Simulation summary

[transition-state theory on ωB97M-V//r2SCAN+rVV10] a-SiO₂ surface, OH coverage 4.1 nm⁻², etch step (*O)3Si(OH) + HF(g) + H2O(g) → (*O)3SiF + H2O(g) + H2O(g) (HF replacing OH, with H2O as the proton's relay), initial Si site coordination: 4 O at 1.60/1.63/1.64/1.64 Å, A_cell = 1.45 nm² (remark: r2SCAN+rVV10 missed its lab check on barriers; one patch of a glass that a learned potential made; one site of one small amorphous model; the products lie above the transition state; the surface is metastable, as it has a lower form): log10 of the rate constant (s⁻¹) from the adsorbed state at 25 °C = -0.8, log10 of the rate constant (s⁻¹) from the adsorbed state at 250 °C = 4.7, log10 of the rate constant (s⁻¹) from the adsorbed state at 600 °C = 7.7
[transition-state theory on HSE06-D3(BJ)//r2SCAN+rVV10] clean Si(001)-2×1 terminated by a monolayer of As, reaction Sb (adatom) + As (top layer) → Sb (top layer) + As (adatom) (an adatom's exchange into the top layer), 2.36 nm² supercell (remark: not checked against measurements; a lower path may exist; its electronic state is in doubt): decadic logarithm of the kinetic constant for passing over the barrier, k in s⁻¹, at 400 °C = 0.9, decadic logarithm of the kinetic constant for passing over the barrier, k in s⁻¹, at 600 °C = 3.7, decadic logarithm of the kinetic constant for passing over the barrier, k in s⁻¹, at 800 °C = 5.4, decadic logarithm of the kinetic constant for passing over the barrier, k in s⁻¹, at 1000 °C = 6.6
[transition-state theory on rev-vdW-DF2//r2SCAN+rVV10] clean GaAs(001)(2×4)-β2, reaction AsH2C(CH3)3(g) → AsHC(CH3)3* + H* (dissociative adsorption; AsHC(CH3)3 goes to the Ga atom and H to the As atom) at a threefold atom at the trench's edge and the dimer atom that it bears (bare Ga and bare As), 2.55 nm² supercell (remark: r2SCAN+rVV10 missed its lab check on barriers): log10 of the rate constant in s⁻¹ from the adsorbed state at 400 °C = 5.8, log10 of the rate constant in s⁻¹ from the adsorbed state at 550 °C = 7.1, log10 of the rate constant in s⁻¹ from the adsorbed state at 700 °C = 8.0
[transition-state theory on HSE06-D3(BJ)//r2SCAN+rVV10] otherwise clean GaN(10-10), with one Al atom in the nearest like top site that isn't bonded to the site, reaction H* + H* → H2(g) (recombinative desorption) at two bonded surface atoms (Ga-H and N-H), 1.32 nm² cell (remark: r2SCAN+rVV10 missed its lab check on barriers): decadic logarithm of the kinetic constant for passing over the barrier, k in s⁻¹, at 700 °C = 0.9, decadic logarithm of the kinetic constant for passing over the barrier, k in s⁻¹, at 900 °C = 3.1, decadic logarithm of the kinetic constant for passing over the barrier, k in s⁻¹, at 1100 °C = 4.6